Computed values

| Formula | System | Theory | Remark | Result |
|---|---|---|---|---|
| bare Cu(111) surface | Si(NCO)4 adsorbed on a full inhibitor layer of aniline (bound by aniline → C6H6N* + ½ H2; 5.4 per nm²), less one molecule per cell,, A = 1.48 nm² per cell | rev-vdW-DF2//r2SCAN+rVV10 | not checked against measurements | E$_{ads}$ of the molecule (negative = bound) -0.41 eV |
| amorphous SiO$_2$ surface with an OH density of 4.1 nm⁻² | reaction [C6H5O3P]H* + HfCl4 → [C6H5O3P]HfCl3* + HCl at a full inhibitor layer of phenylphosphonic acid (bound by PhPO3H2 + OH* → PC6H6O3* + H2O; 3.4 per nm²), A = 1.45 nm² per cell | rev-vdW-DF2//r2SCAN+rVV10 | not checked against measurements; a chelated product may be lower; one patch of a glass that a learned potential made; the slab has a lower form | reaction energy from the separated reactants to the separated products 0.44 eV |
| native oxide of tungsten, modeled as amorphous WO$_3$ with 4.1 OH per nm² | MoO2Cl2 adsorbed on a full inhibitor layer of butylphosphonic acid (bound by BuPO3H2 + OH* → PC4H10O3* + H2O; 1.4 per nm²), supercell area 1.46 nm², p$_{gas}$ = 10 Pa | transition-state theory on ωB97M-V//r2SCAN+rVV10 | not checked against measurements; one patch of a glass that a learned potential made; with estimated vibrations | log10(θ) at adsorption-desorption equilibrium for the intact molecule, 400 °C, reactions ignored -9.5 |
| bare cubic TaN(100), distorted | reaction MoCl5 → MoCl4* + Cl* at a full inhibitor layer of butylphosphonic acid (bound by BuPO3H2 → PC4H10O3* + ½ H2; 5.2 per nm²), 1.54 nm² cell | optB88-vdW//r2SCAN+rVV10 | not checked against measurements; a structure isn't fully relaxed; from a constrained structure, not a true saddle; the ideal slab's distortion is peculiar to this cell | saddle-point energy relative to the isolated reactants 3.67 eV; ΔE$_{TS}$, inhibited minus uninhibited surface, each at its best site 10.41 eV |
| bare Mo(110) surface | reaction C2H5O* → C2H5* + O* at a full inhibitor layer of ethanol (bound by EtOH → C2H5O* + ½ H2; 5.9 per nm²), A = 1.54 nm² per cell | optB88-vdW//r2SCAN+rVV10 | r2SCAN+rVV10 missed its lab check on layers' densities and losses; the products may lie far above their lowest places; the reference surface relaxed to a lower form | energy of reaction to the adsorbed products -0.61 eV |
| aminated monoclinic HfO2(001), with 3.8 bridging NH2 and 3.8 bridging OH per nm² | reaction N-H* + Hf(NMe2)4 → N-Hf(NMe2)3* + HNMe2 (Hf(NMe2)4 = tetrakis(dimethylamido)hafnium), 1.06 nm² cell | ωB97M-V//r2SCAN+rVV10 | r2SCAN+rVV10 missed its lab check on barriers; crowded by its periodic images; the slab has a lower form | activation barrier from the adsorbed state 0.80 eV |
| bare Rh(111) surface | reaction [C4H9S]* + MoO2Cl2 → Cl* + [C4H9S]MoO2Cl at a full inhibitor layer of butanethiol (bound by BuSH → C4H9S* + ½ H2; 7.0 per nm²), less one molecule per cell,, A = 0.99 nm² per cell | optB88-vdW//r2SCAN+rVV10 | not checked against measurements; its electronic state is in doubt; r2SCAN+rVV10's magnetism here may be an artefact; the reference layer relaxed to a lower form | final-state energy with products adsorbed, relative to reactants at infinite separation 0.96 eV |
| bare Cu(111) versus bare amorphous Al2O3 | initial uptake of tetrakis(tert-butoxo)hafnium with no inhibitor, precursor at 10 Pa | transition-state theory on rev-vdW-DF2//r2SCAN+rVV10 (no better than guessing on published processes) | this method missed its lab check on sticking probabilities; first steps on ideal surfaces, not a film's selectivity; one patch of a glass that a learned potential made; this approach missed its lab check on selectivity; uptake on bare Al2O3 may be too high | log10(r(Cu(111))/r(bare Al$_2$O$_3$)) at 150 °C -5.1 |
| OH-terminated wz-CoO(0001), 5.7 bridge-bonded OH per nm², a model for cobalt's native oxide | reaction [C2H3O2]* + MoCl5 → Cl* + [C2H3O2]MoCl4* at a full inhibitor layer of acetic acid (bound by AcOH + OH* → C2H3O2* + H2O; 5.7 per nm²), supercell area 1.40 nm², p$_{gas}$ = 10 Pa | transition-state theory on rev-vdW-DF2//r2SCAN+rVV10 | not checked against measurements; from a constrained structure, not a true saddle; its electronic state is in doubt; other bonds change too; the top may be a constrained point on the way into the layer; this method nearly closes the oxide's gap; with estimated vibrations | log10 of the backward rate constant (s⁻¹) at 400 °C 5.8 |
| bare Ru(10$\bar{1}$0) surface | reaction Hf(NMe2)4 → C8H23HfN4* + H* (by C-H scission; Hf(NMe2)4 = tetrakis(dimethylamido)hafnium) at a full inhibitor layer of (dimethylamino)trimethylsilane (bound by SiMe3(NMe2) → SiC5H14N* + ½ H2; 2.2 per nm²), supercell area 0.92 nm², p$_{gas}$ = 10 Pa | transition-state theory on r2SCAN+rVV10 | not checked against measurements; its electronic state is in doubt; r2SCAN+rVV10's magnetism here may be an artefact; with estimated vibrations | log10 of the backward rate constant (s⁻¹) at 250 °C 9.1; log10 of the fraction of impinging molecules that react at 250 °C -7.3 |
| hydroxylated rutile SnO2(110), with 4.7 terminal OH and 4.7 bridging OH per nm² | MoOCl4 adsorbed, 1.29 nm² cell, gas at 10 Pa | transition-state theory on rev-vdW-DF2//r2SCAN+rVV10 | not checked against measurements; a lower, reacted state exists; includes a surface proton's move; sensitive to the slab's thickness | log10(θ) at adsorption-desorption equilibrium for the intact molecule, 250 °C, reactions ignored -5.0 |
| bare TiN(100) surface | reaction [C2H4S2]H* + Ru(EtCp)2 → [C2H4S2]Ru(EtCp)* + EtCpH (Ru(EtCp)2 = bis(ethylcyclopentadienyl)ruthenium) at a full inhibitor layer of 1,2-ethanedithiol (bound by ethanedithiol → C2H5S2* + ½ H2; 3.4 per nm²), supercell area 1.78 nm², p$_{gas}$ = 10 Pa | transition-state theory on rev-vdW-DF2//r2SCAN+rVV10 | not checked against measurements; an unconfirmed saddle; other bonds change too; the reference layer relaxed to a lower form; with estimated vibrations | base-10 logarithm of the per-site net rate in s⁻¹ at 150 °C, assuming no competing reactions -20.1; base-10 logarithm of the per-site net rate in s⁻¹ at 250 °C, assuming no competing reactions -16.4; base-10 logarithm of the per-site net rate in s⁻¹ at 350 °C, assuming no competing reactions -13.9 |
| bare Co(0001) surface | reaction Ru(tmm)(CO)3 → Ru(tmm)(CO)2* + CO* (Ru(tmm)(CO)3 = tricarbonyl(trimethylenemethane)ruthenium) at a full inhibitor layer of butanal (bound by butanal → C4H7O* + ½ H2; 6.1 per nm²), supercell area 1.47 nm², p$_{gas}$ = 10 Pa | transition-state theory on r2SCAN+rVV10 | not checked against measurements; from a constrained structure, not a true saddle; the final products' energy is unknown; the inhibitors move aside, over an unknown barrier; with estimated vibrations | base-10 logarithm of the per-site net rate in s⁻¹ at 150 °C, assuming no competing reactions -73.0; base-10 logarithm of the per-site net rate in s⁻¹ at 250 °C, assuming no competing reactions -59.3; base-10 logarithm of the per-site net rate in s⁻¹ at 350 °C, assuming no competing reactions -49.9 |
| amorphous Al2O3 with 7.2 OH per nm² | tris(acetylacetonato)ruthenium adsorbed, 2.22 nm² cell, gas at 10 Pa | transition-state theory on r2SCAN+rVV10 | not checked against measurements; a lower, reacted state exists; one patch of a glass that a learned potential made; the slab has a lower form | log10(θ) at adsorption-desorption equilibrium for the intact molecule, 250 °C, reactions ignored -3.3 |
| bare W(110) surface | reaction [C6H5O]* + Hf(NMe2)4 → NMe2* + [C6H5O]Hf(NMe2)3* (Hf(NMe2)4 = tetrakis(dimethylamido)hafnium) at a full inhibitor layer of phenol (bound by phenol → C6H5O* + ½ H2; 2.7 per nm²), A = 1.48 nm² per cell | rev-vdW-DF2//r2SCAN+rVV10 | not checked against measurements | final-state energy with products adsorbed, relative to reactants at infinite separation -0.15 eV |
| clean Cu(100) vs. SiOCH modelled as methylated a-SiO$_2$ with 2.8 Si-CH$_3$/nm² and 1.4 OH/nm² | initial uptake of bis(ethylcyclopentadienyl)ruthenium with no inhibitor, P$_{prec}$ = 10 Pa | transition-state theory on r2SCAN+rVV10 (no better than guessing on published processes) | this method missed its lab check on sticking probabilities; first steps on ideal surfaces, not a film's selectivity; one patch of a glass that a learned potential made; the slab may have a lower form; this approach missed its lab check on selectivity; uptake on Cu(100) may be too high; uptake on SiOCH may be too high | log10 of the uptake selectivity for Cu(100) over SiOCH (ratio of rates) at 250 °C 16.3; log10 of the uptake selectivity for Cu(100) over SiOCH (ratio of rates) at 350 °C 12.9 |